Calculated properties

Dy1 O15 P5 Rb2 (Cc, No. 9), (10-1)-oriented surface / DFT (r2SCAN) (remark: perhaps lowered by a distortion) / surface energy γ: 0.71 J/m²
K2Se5 (P212121) / r2SCAN+rVV10 / ρ: 3.87 g/cm³ / signed distance to the hull of all other phases (positive above): 8 meV per atom / cohesive energy E_c: 2.88 eV per atom
Mn1 O4 Ta1 (P-1, No. 2) / DFT (r2SCAN) (remark: without scattering by spins) / κ_lat along the a axis at 300 K from the phonon Boltzmann equation in r2SCAN: 8.37 W/m·K / lattice thermal cond. κ_latt ∥ b (T = 300 K, r2SCAN, Boltzmann eq.): 9.67 W/m·K / κ_ph ∥ c (300 K, BTE, r2SCAN): 6.12 W/m·K / average lattice thermal conductivity κ_L at 300 K without isotope scattering (Boltzmann transport equation, r2SCAN): 8.19 W/m·K / κ_lat along the highest-conductivity axis (T = 300 K, r²SCAN): 10.80 W/m·K
Al3 S4 (Fd-3m, No. 227) / DFT (r2SCAN) / formation energy from the elements: -1.05 eV per atom
CuInGeS4 (I-4) / r2SCAN+rVV10 (remark: without LO-TO splitting) / highest-frequency Γ mode without LO–TO splitting: 386 cm^-1
Sn1 Ti6 Zn1 (P-6m2, No. 187) / DFT (r2SCAN) / ρ: 5.70 g/cm³ / signed distance to the hull of all other phases (positive above): 30 meV per atom / cohesive energy E_c: 4.31 eV per atom / DOS at E_F: 0.44 per eV per atom
O7 Sb3 Ta1 (P-1, No. 2) / DD-RSH-CAM with spin-orbit coupling / computed band gap: 4.00 eV
ordered Ta0.5Nb0.5O2 (C2/m, No. 12) / Boltzmann equation in r2SCAN / off-diagonal share of the lattice thermal conductivity at 300 K from r2SCAN Boltzmann transport: 1.88 % / max-to-min anisotropy ratio of the phonon thermal conductivity at 300 K from r²SCAN BTE calculations: 1.65 / smallest principal value of the lattice thermal conductivity tensor at 300 K calculated with the r²SCAN functional: 8.95 W/m·K / average relative linewidth ⟨Γ/ω⟩ at 300 K from the r2SCAN phonon Boltzmann equation: 1.13 % / average κ_L at 300 K (BTE, r2SCAN): 11.28 W/m·K